Simulation summary

With r2SCAN+SOC, we obtain for GaI2In [R-3m, No. 166] an E_g (r2SCAN+SOC) of 1.26 eV.
Calculations on BaCuCmSe3 [Cmcm, No. 63] with r2SCAN+rVV10 yield a largest local spin moment inside an integration sphere of 6.70 μ_B and an energy of the most stable non-altermagnetic spin configuration with respect to the most stable altermagnetic one of -1.6 meV per magnetic atom.
Calculations on AgMg2O6W [P21/c, No. 14] with r2SCAN yield a net magnetic moment μ of 0.00 μ_B/atom.
Calculations on NaYbCu2F8 [I422] with HSE06 yield a computed smallest direct band-gap energy E_g,dir of 5.50 eV.
With r2SCAN+rVV10, we obtain for C21H18Si [P-1] a conduction-band density-of-states effective mass of 4.4 m0, an effective DOS N_c (T = 300 K) of 2.3e+20 cm^-3, an energy separation to the next conduction band of 0.01 eV, a hole effective mass m_p* of 6.7 m0, a hole density-of-states effective mass of 8.2 m0 and a valence band effective density of states N_v at 300 K of 5.9e+20 cm^-3.
With r2SCAN+U+rVV10, we obtain for InVCl4 [C2/c] a site-averaged V spin moment (incl. induced contributions) of 2 μ_B.
With r2SCAN, we obtain for IrO6SrTe [P-31c, No. 163] a Pugh's ductility index (B/G) of 2.28, a longitudinal wave speed c_L of 5.06 km s⁻¹, a sound velocity v_T (shear mode) of 2.66 km s⁻¹, a mean sound velocity v_m of 2.98 km s⁻¹, a Debye temperature T_D of 366 K and a minimum lattice contribution to the thermal conductivity of 0.98 W/mK.
With r2SCAN, we obtain for Al2MoTi [P4/mmm, No. 123] a plasma energy ħω_p of 4.76 eV, a root-mean-square Fermi velocity of 4.82 ×10⁵ m/s, a ρ·λ of 12.3 ×10⁻¹⁶ Ω m², a smallest principal plasma frequency of 4.30 eV, a max. plasma freq. of 5.56 eV and an electrical resistivity times electron mean free path (ρ·λ) for transport along the best axis of 9.53 ×10⁻¹⁶ Ω m².
Calculations on C30H16CuN6O2 [P-1, No. 2] with r2SCAN+rVV10 yield a spontaneous magnetization of 0.021 T.
Calculations on CuGaPd4 [Cmmm, No. 65] with r2SCAN yield an E_f of -0.40 eV/atom.
With r2SCAN+rVV10, we obtain for BiCl6HgRb [P-31c, No. 163] an absolute value of the nuclear quadrupole coupling constant of bismuth of 7.10 MHz, a frequency of the uppermost Bi NQR line of 1.18 MHz, an EFG tensor eigenvalue V_zz for Cl of -9.08 ×10²¹ V/m², an EFG asymmetry (Cl) of 0.58, an absolute value of the nuclear quadrupole coupling constant of chlorine of 17.9 MHz and a frequency of the uppermost Cl NQR line of 9.45 MHz.
With r2SCAN, we obtain for CuLiO2Sr [P2/c, No. 13] an energy separation between the two highest valence bands of 0.29 eV.
With HSE06, we obtain for Ag3CrF7 [Cmmm, No. 65] a computed band gap in one spin channel of 3.85 eV.
With r2SCAN, we obtain for Ba2Mg2Pd [C2/c, No. 15] a colour parameter L* of 79, an a* (CIELAB colour) of -1, a CIELAB b* of 6 and a chroma in the CIE L*a*b* colour space of 6.
With r2SCAN+U, we obtain for Ca2MoO6Zr [P21/c, No. 14] a V/N of 12.5 Å³/atom.
Calculations on Ge4MgRh [I4/mcm, No. 140] with r2SCAN yield a number of 4d electrons per rhodium atom in filled states of 8.4, a band center ε_4d − E_F of occupied Rh states of -3.68 eV, a number of 4s electrons per germanium atom in filled states of 1.6, a band center ε_4s − E_F of occupied Ge states of -8.51 eV, a number of 4p electrons per germanium atom in filled states of 2.7 and a band center ε_4p − E_F of occupied Ge states of -3.98 eV.
With r2SCAN+SOC, we obtain for H4O10Se2U [P21/c, No. 14] a spin splitting of the valence band of 0.00 meV, a valence-band spin-splitting strength α_v of 0.00 eV Å, a conduction-band spin splitting Δ_c of 0.00 meV and a spin-splitting strength α in the conduction band of 0.00 eV Å.
Calculations on Ba2Sr2La2Cu6O13 [Fmm2] with r2SCAN+U yield a Bader volume averaged over Ba sites of 23.3 Å3, a Bader volume averaged over Sr sites of 17.3 Å3, a Bader volume averaged over La sites of 17.1 Å3, a Bader volume averaged over Cu sites of 12.1 Å3 and a Bader volume averaged over O sites of 13.1 Å3.
With r2SCAN, we obtain for Co3AuAl4 [P4/mmm] an interband ε_2 at 3 eV of 12 and an interband ε_2 at 5 eV of 9.3.
Calculations on AgCTi3 [Cmcm, No. 63] with r2SCAN yield a density of electronic states at ε_F of 0.78 per eV per atom.
With r2SCAN+SOC, we obtain for AlBr4Hg2Tl [P1, No. 1] an E_g (r2SCAN+SOC) of 2.16 eV.
Calculations on Tl3Bi2MnSe6 [C2/m] with r2SCAN+rVV10 yield an E_f of -0.54 eV/atom.
With r2SCAN, we obtain for BiCa6In5 [Cmmm, No. 65] an EFG tensor eigenvalue V_zz for Bi of 28.4 ×10²¹ V/m², an EFG asymmetry (Bi) of 0.18, an absolute value of the nuclear quadrupole coupling constant of bismuth of 290 MHz and a frequency of the uppermost Bi NQR line of 48.2 MHz.
With r2SCAN, we obtain for V5W3 [Cmmm, No. 65] a ρ × λ (worst axis) of 6.03 ×10⁻¹⁶ Ω m².
With r2SCAN+rVV10, we obtain for BiF3N2 [P21/m, No. 11] a hole density-of-states effective mass of 8.3 m0, a valence band effective density of states N_v at 300 K of 5.9e+20 cm^-3 and an energy separation between the two highest valence bands of 0.00 eV.
Calculations on CrGe2S14Y6 [P1, No. 1] with r2SCAN yield a Bader volume averaged over Y sites of 14.6 Å3, a Bader volume averaged over Cr sites of 10.8 Å3, a Bader volume averaged over Ge sites of 11.8 Å3 and a Bader volume averaged over S sites of 26.0 Å3.
Calculations on Mg6PdZn [I4/mmm] with r2SCAN yield a bulk modulus of 51 GPa.
With r2SCAN, we obtain for CuFeHf2 [Fm-3m, No. 225] a site-averaged Fe spin moment m_s in atom-centred spheres of 1.47 μ_B.
With r2SCAN, we obtain for AuGeHf4N2 [P-6m2, No. 187] a Bader volume averaged over Hf sites of 13.2 Å3, a Bader volume averaged over Au sites of 25.1 Å3, a Bader volume averaged over Ge sites of 22.2 Å3 and a Bader volume averaged over N sites of 12.0 Å3.
Calculations on F3RbSr [P4/mbm, No. 127] with r2SCAN yield an energy separation between the two highest valence bands of 0.00 eV.
With r2SCAN+rVV10, we obtain for C9H23N3Si [P-1] a ⟨q_Bader⟩(N) of -1.08 e, a ⟨q_Bader⟩(H) of 0.01 e, a ⟨q_Bader⟩(Si) of 2.90 e and a ⟨q_Bader⟩(C) of 0.00 e.
With r2SCAN, we obtain for B3Na3O9Sc2 [R-3c, No. 167] an absolute value of the nuclear quadrupole coupling constant of scandium of 6.52 MHz, a frequency of the uppermost Sc NQR line of 1.40 MHz, an EFG tensor eigenvalue V_zz for B of 2.64 ×10²¹ V/m², an EFG asymmetry (B) of 0.07, an absolute value of the nuclear quadrupole coupling constant of boron of 2.59 MHz and a frequency of the uppermost B NQR line of 1.29 MHz.